InSi2Sb in I-42d by r²SCAN+rVV10 => heat of formation 0.22 eV per atom